## loss of one O atom from adsorbed N₂O to the Ir(111) surface, leaving N₂* and O*, at an oxygen precoverage of 9.7 atoms per nm², A = 1.03 nm²
r2SCAN+rVV10//rev-vdW-DF2 results
remark: the same calculation in rev-vdW-DF2 missed its lab check on clean surfaces' barriers; the layer rearranges into a higher form than its reference, and a lower one may exist; the search may have missed a lower arrangement of the layer
activation barrier relative to the adsorbed reactant: 0.65 eV
transition-state energy relative to the separately adsorbed products: 1.90 eV
transition-state energy relative to the gas-phase reactant: 0.35 eV

## CHCN* → CH* + CN* on Hf/N-terminated HfN(100)
r2SCAN+rVV10//rev-vdW-DF2 results
remark: the same calculation in rev-vdW-DF2 missed its lab check; the barrier may be too low, as DFT didn't follow the whole path
activation barrier relative to the adsorbed reactant: 2.55 eV

## reaction Ni(CH2CHCH2)2* → Ni(CH2CHCH2)* + CH2CHCH2* on Ni-terminated δ-Ni2Si(100) (axes b < a < c) precovered with 2.9 CH2CHCH2 per nm², A = 1.05 nm²
r2SCAN+rVV10//rev-vdW-DF2 results
remark: the same calculation in rev-vdW-DF2 missed its lab check on clean surfaces' barriers; the saddle has no imaginary mode on a rigid slab
activation barrier relative to the adsorbed reactant: 0.72 eV
transition-state energy relative to the gas-phase reactant: -0.29 eV
change in transition-state energy from the clean surface, with both energies relative to the gas: 2.75 eV

## the reaction MoHCp(CO)3* → MoH(CO)3* + (Cp)* on Mo(110) precovered with 1.7 (Cp) per nm², 1.75 nm² cell
r2SCAN+rVV10//rev-vdW-DF2 results
remark: the same calculation in rev-vdW-DF2 missed its lab check on clean surfaces' barriers; an adsorbed state may be short-lived; it may split as it lands; only an estimate, as no saddle converged
activation barrier relative to the adsorbed reactant: 3.02 eV

## reaction Ru(tmm)* → Ru(CH2C(CH)CH2)* + H* on Al/Ru-terminated RuAl(110), tmm: trimethylenemethane
optB88-vdW//rev-vdW-DF2 results
remark: the same calculation in rev-vdW-DF2 missed its lab check
activation barrier relative to the adsorbed reactant: 0.33 eV

## the reaction Co(CO)3(NO)* → Co(CO)3* + NO* on Si-terminated CoSi2(111) precovered with 3.6 CO per nm², 1.12 nm² cell
rev-vdW-DF2 results
remark: this method missed its lab check on clean surfaces' barriers; the path may rise further; only an estimate, as no saddle converged
activation barrier relative to the adsorbed reactant: 0.99 eV

## the reaction Ru(CH2CHCH2)2(cod)* → Ru(CH2CHCH2)(CH2CHCH)(cod)* + H* on Ru(0001) precovered with 7.5 CO per nm², 1.59 nm² cell, cod: 1,5-cyclooctadiene
r2SCAN+rVV10//rev-vdW-DF2 results
remark: the same calculation in rev-vdW-DF2 missed its lab check on clean surfaces' barriers
activation barrier relative to the adsorbed reactant: 0.65 eV

## Cl atom transfer from adsorbed Al(C₂H₅)Cl to the Al-terminated NiAl(100) surface, leaving Al(C₂H₅)*
RPBE//rev-vdW-DF2 results
activation barrier relative to the adsorbed reactant: 0.08 eV

## decomposition of WOF₄* to WOF₃* + F* over silicon-terminated tetragonal WSi₂(112) with preadsorbed tungsten (18.5 atoms/nm²), A = 1.24 nm²
rev-vdW-DF2 results
remark: this method missed its lab check on clean surfaces' barriers; an adsorbed state may be short-lived; it may split as it lands; the layer is metastable; only an estimate, as no saddle converged
activation barrier relative to the adsorbed reactant: 0.01 eV

## decomposition of C₂H₅* into C₂H₄* and H* over Si/Ti-terminated TiSi₂(131) in the C54 phase (lattice constants ordered a < b < c)
optB88-vdW//rev-vdW-DF2 results
remark: the same calculation in rev-vdW-DF2 missed its lab check
activation barrier relative to the adsorbed reactant: 0.64 eV

## AlH(CH₃)₂I* dissociating to AlH(CH₃)₂* + I* on Al/Cu-terminated θ-CuAl₂(101)
rev-vdW-DF2 results
remark: this method missed its lab check; a bond is so stretched that an adsorbate may be little more than its pieces; the barrier may be far too high, as the path may not begin at the reactant's lowest pose
activation barrier relative to the adsorbed reactant: 0.35 eV

## CH₃NH* → CH₂NH* + H* on Pt(111)
rev-vdW-DF2 results
remark: this method missed its lab check
activation barrier relative to the adsorbed reactant: 0.62 eV

## the reaction Al(CH3CH(CH2)CH3)3* → Al(CH3CH(CH2)CH3)2* + CH3CH(CH2)CH3* on Al/Cu-terminated η2-CuAl(001) (axes b < c < a)
rev-vdW-DF2 results
remark: this method missed its lab check; a pose with a barely broken bond is lower
activation barrier relative to the adsorbed reactant: 0.19 eV

## the reaction cyclo[C(CH3)(NCH3)N(CH3)SiH2]* → SiH2N(C(CH3)(NCH3))(CH3)* on Ni/Si-terminated NiSi(010) (axes b < a < c)
rev-vdW-DF2 results
remark: this method missed its lab check; a bond is so stretched that an adsorbate may be little more than its pieces; the barrier may be far too high, as the path may not begin at the reactant's lowest pose; the path may not begin at the reactant's pose
activation barrier relative to the adsorbed reactant: 0.45 eV

## reaction AlCl3* → AlCl2* + Cl* on Al-terminated γ-TiAl(110) precovered with 17.5 Al per nm², A = 1.37 nm²
RPBE//rev-vdW-DF2 results
activation barrier relative to the adsorbed reactant: 0.23 eV
transition-state energy relative to the gas-phase reactant: -0.50 eV
change in transition-state energy from the clean surface, with both energies relative to the gas: 0.47 eV

## the reaction SiCl2I2* → SiClI2* + Cl* on Si-terminated Mo5Si3(110)
rev-vdW-DF2 results
remark: this method missed its lab check; DFT didn't follow the whole path
activation barrier relative to the adsorbed reactant: 0.02 eV
transition-state energy relative to the gas-phase reactant: -0.76 eV